First-principles data

An O atom (of a hydroxyl; neighbours Zn at 1.98 Å (which has 4 O), In at 2.20 Å (6 O), In at 2.46 Å (6 O); H at 0.980 Å; 0.98 Å from the defect) at interstitial H (charge +1; as a hydroxyl; nearest metals Zn at 2.4 Å, In at 2.7 Å, In at 2.9 Å, Zn at 2.9 Å and In at 2.9 Å) in amorphous InGaZnO4 was studied in LAK on r²SCAN geometries (remark: such values missed their lab check; a learned potential made the glass; includes a lasting rearrangement of the glass), where its oxygen-17 quadrupolar coupling C_Q equals -6.26 MHz and its quadrupolar asymmetry equals 0.24.
Within DFT (r2SCAN), an O atom (bonded to 1 Ga and 2 Zn at 1.83 to 1.93 Å) in a-InGaZnO (In:Ga:Zn = 2:1:1) (defect-free, quenched sample 3) (remark: such values missed their lab check; a learned potential made the glass) is found to have an oxygen-17 quadrupolar coupling C_Q of 4.89 MHz and a quadrupolar asymmetry of 0.30.
Within HSE06 on r²SCAN geometries, an O atom (bonded to 3 In; 3.98 Å from the defect) at an O vacancy holding one H (charge +1; as H on metal; the missing O was bonded to 3 In; nearest metals In at 2.1 Å, In at 2.2 Å, In at 2.4 Å, In at 3.1 Å and In at 3.2 Å) in a-InGaZnO (In:Ga:Zn = 4:2:3) (remark: such values missed their lab check; a learned potential made the glass) is found to have an oxygen-17 quadrupolar coupling C_Q of 4.85 MHz.
An O atom (bonded to 2 Ga and 2 Zn; to 2 Ga and 1 Zn without the defect; 3.09 Å from the defect) at an O vacancy holding one H (charge -1; as H on metal; the missing O was bonded to 1 In and 2 Ga; nearest metals Ga at 1.5 Å, Ga at 1.7 Å, In at 2.7 Å, Zn at 3.1 Å and In at 3.5 Å) in a-InGaZnO (In:Ga:Zn = 1:3:2) was studied in LAK on r²SCAN geometries (remark: such values missed their lab check; a learned potential made the glass; metals trap two of the electrons, and in HSE06 such forms are almost never as stable as charge +1), where its oxygen-17 quadrupolar coupling C_Q equals 2.98 MHz.
Within HSE06 on r²SCAN geometries, an O atom (neighbours Ga at 1.82 Å (which has 3 O), Ga at 1.84 Å (4 O); 2.78 Å from the defect) at an O vacancy (charge 0; the missing O was bonded to 1 In and 2 Ga; nearest metals Ga at 1.6 Å, Ga at 1.7 Å, In at 2.0 Å, Ga at 3.0 Å and Ga at 3.3 Å) in a-InGaZnO (In:Ga:Zn = 1:4:1) (remark: such values missed their lab check; a learned potential made the glass) is found to have an oxygen-17 quadrupolar coupling C_Q of 5.58 MHz and a quadrupolar asymmetry of 0.24.
An O atom (bonded to 3 In at 2.08 to 2.17 Å) (the higher in coupling of 2 such) in amorphous In-Ga-Zn oxide (In:Ga:Zn = 10:1:1) (defect-free, quenched sample 4) was studied in LAK on r²SCAN geometries (remark: such values missed their lab check; a learned potential made the glass), where its oxygen-17 quadrupolar coupling C_Q equals 4.87 MHz.
Within DFT (r2SCAN), an O atom (bonded to 3 In; 2.87 Å from the defect) at interstitial H (charge +1; as a hydroxyl; nearest metals In at 2.6 Å, In at 2.7 Å, In at 2.8 Å, In at 2.9 Å and In at 3.1 Å) in amorphous In2O3 (remark: such values missed their lab check; a learned potential made the glass) is found to have an oxygen-17 quadrupolar coupling C_Q of 4.87 MHz and a quadrupolar asymmetry of 0.44.
Within DFT (r2SCAN), an O atom (bonded to 1 In and 3 Zn; 3.13 Å from the defect) at an O vacancy holding one H (charge +1; as H on metal; the missing O was bonded to 1 In, 1 Ga and 2 Zn; nearest metals Zn at 1.9 Å, Zn at 1.9 Å, In at 2.3 Å, Ga at 2.9 Å and Ga at 3.6 Å) in a-InGaZnO (In:Ga:Zn = 1:1:2) (remark: such values missed their lab check; a learned potential made the glass) is found to have an oxygen-17 quadrupolar coupling C_Q of 2.21 MHz and a quadrupolar asymmetry of 0.54.
An O atom (bonded to 3 In and 1 Zn; 2.48 Å from the defect) at interstitial H (charge +1; as a hydroxyl; nearest metals In at 2.5 Å, In at 2.7 Å, In at 2.7 Å, In at 2.7 Å and Zn at 2.7 Å) in a-InGaZnO (In:Ga:Zn = 2:2:1) was studied in LAK on r²SCAN geometries (remark: such values missed their lab check; a learned potential made the glass; includes a lasting rearrangement of the glass), where its oxygen-17 quadrupolar coupling C_Q equals 1.28 MHz.
An O atom (bonded to 2 In, 1 Ga and 1 Zn at 1.89 to 2.37 Å) in a-InGaZnO (In:Ga:Zn = 4:1:1) (defect-free, quenched sample 2) was studied in HSE06 on r²SCAN geometries (remark: such values missed their lab check; a learned potential made the glass), where its oxygen-17 quadrupolar coupling C_Q equals 1.05 MHz.